Computed values

We ran PET-MAD-S 1.6 (machine-learned potential) on MgPd5Ga2 in #139 and found that its stiffness matrix element C44 is 70.56 GPa, its νH is 0.326, its vL (polycrystal) is 4.542 km/s, its isotropic aggregate VS is 2.309 km/s and its Debye temperature from elastic wave velocities is 313.4 K. When La2AgGa in Fm-3m (on the lattice of La2AgSi) is calculated with r²SCAN, the stiffness matrix element C44 is 27.55 GPa, the νH is 0.357, the vL (polycrystal) is 3.514 km/s, the isotropic aggregate VS is 1.656 km/s and the Debye temperature from elastic wave velocities is 185.7 K. We ran MACE-MPA-0 (machine-learned potential) on TaWN in #129 and found that its stiffness matrix element C44 is 89.82 GPa, its νH is 0.359, its vL (polycrystal) is 5.149 km/s, its isotropic aggregate VS is 2.415 km/s and its Debye temperature from elastic wave velocities is 349.8 K. We ran HSE06 on CaIn2Bi2 in P63/mmc and found that its stiffness matrix element C44 is 19.01 GPa, its νH is 0.264, its vL (polycrystal) is 3.071 km/s, its isotropic aggregate VS is 1.740 km/s and its Debye temperature from elastic wave velocities is 177.1 K. When SrMoF6 in #225 is calculated with PBEsol, the stiffness matrix element C44 is 5.39 GPa and the νH is 0.342. When WFe3 in #123 is calculated with MACE-MPA-0 (machine-learned potential), the stiffness matrix element C44 is 100.6 GPa, the νH is 0.333, the vL (polycrystal) is 5.068 km/s, the isotropic aggregate VS is 2.537 km/s and the Debye temperature from elastic wave velocities is 363.8 K. We ran r²SCAN on Nb3Ru4Al in #166 and found that its stiffness matrix element C44 is 40.54 GPa, its νH is 0.395, its vL (polycrystal) is 5.751 km/s, its isotropic aggregate VS is 2.397 km/s and its Debye temperature from elastic wave velocities is 326.3 K. When Cs4RbCuO2Se in #123 is calculated with SevenNet-l3i5 (machine-learned potential), the stiffness matrix element C44 is 5.12 GPa, the νH is 0.331, the vL (polycrystal) is 2.662 km/s, the isotropic aggregate VS is 1.337 km/s and the Debye temperature from elastic wave velocities is 134.7 K. When Pt4Ru5 in I4/mmm is calculated with PET-OMat-S (machine-learned potential), the stiffness matrix element C44 is 106.4 GPa, the νH is 0.318, the vL (polycrystal) is 5.046 km/s, the isotropic aggregate VS is 2.608 km/s and the Debye temperature from elastic wave velocities is 355.8 K. We ran EAM (force field) on Pt8Cu in #139 and found that its stiffness matrix element C44 is 91.53 GPa, its νH is 0.381, its vL (polycrystal) is 4.276 km/s, its isotropic aggregate VS is 1.875 km/s and its Debye temperature from elastic wave velocities is 258.2 K. We ran SevenNet-l3i5 (machine-learned potential) on Ba3ZnAs2O in #123 and found that its stiffness matrix element C44 is 4.59 GPa, its νH is 0.316, its vL (polycrystal) is 2.962 km/s, its isotropic aggregate VS is 1.537 km/s and its Debye temperature from elastic wave velocities is 158.4 K. When ScTa2Ga4 in #139 (cell parameters taken from ScV2Ga4) is calculated with MACE-MPA-0 (machine-learned potential), the stiffness matrix element C44 is 71.66 GPa, the νH is 0.340, the vL (polycrystal) is 5.829 km/s, the isotropic aggregate VS is 2.870 km/s and the Debye temperature from elastic wave velocities is 384.6 K.